Calculated properties

Formula, Symmetry, System, Method, Volume [Å^3/atom]
InGa2AlP4, P-4m2, -, r2SCAN, 21.6
monoclinic C2GeO4, C2/c, -, rVV10, 13.0
trigonal ordered WSe1.25Te0.75, P3m1, +1% uniaxial strain along [1-100], r²SCAN+rVV10, 22.6
W2NbSi6, Fmmm, -, r²SCAN+SOC, 13.8
monoclinic Ac2Te6Tl3Y, C2/m, -, MACE-MPA-0 (machine-learned potential), 39.1
SrIn2SnO6, R-3, -, MACE-MPA-0+D3(BJ) (machine-learned potential), 15.8
PdAl2, Fm-3m, -, LDA, 16.6
monoclinic AsI4Sb3Te4, Cm, -, SCAN+rVV10, 36.3